When Fe₃O₅ (Amm2) (+4.5% shear strain between [010] and [100]) is calculated with DFT-PBE, the net spin moment is 0.81 μ_B/atom. We ran r2SCAN+rVV10 on Mo₂VWS₈ (P-6m2) and found that its net spin moment is 0.08 μ_B/atom. When La₅Ni₆Al₉ (R-3m) is calculated with DFT-PBE, the net spin moment is 0.00 μ_B/atom. We ran DFT (r2SCAN) on TiVO4 (Pmmm) (-0.5% biaxial strain in the (001) plane) and found that its net spin moment is 0.17 μ_B/atom. We ran DFT-PBE on SrFe2Sn9 (P6/mmm) and found that its net spin moment is 0.36 μ_B/atom. We ran DFT (r2SCAN) on KCoF3 (P4/mmm) and found that its net spin moment is 0.00 μ_B/atom. When HfV (P-6m2) is calculated with DFT-PBEsol, the net spin moment is 0.54 μ_B/atom. When Cs2MnNiI6 (P-3m1) is calculated with B3LYP, the net spin moment is 0.30 μ_B/atom. When LiScV₂O₇ (C2) is calculated with DFT (r2SCAN), the net spin moment is 0.00 μ_B/atom. When AgCrS₂ (R3m) is calculated with LDA (VWN), the net spin moment is 0.75 μ_B/atom. We ran rSCAN on CrFePtNi (Pmm2) and found that its net spin moment is 0.01 μ_B/atom. When Fe₂PtPd (Pmmm) is calculated with rSCAN, the net spin moment is 1.74 μ_B/atom. When MnFePd₃Pt₃ (P2/m) (on the lattice of MnFePd3Ni3) is calculated with DFT (LDA), the net spin moment is 1.00 μ_B/atom. We ran revPBE on Ta2CrC3 (Immm) (+2% biaxial strain in the (001) plane) and found that its net spin moment is 0.35 μ_B/atom. We ran DFT (LDA) on Hf2TaTiO8 (Pmm2) and found that its net spin moment is 0.08 μ_B/atom. We ran DFT (LDA) on Co₃Pd₄Ni₃ (Cm) and found that its net spin moment is 0.87 μ_B/atom.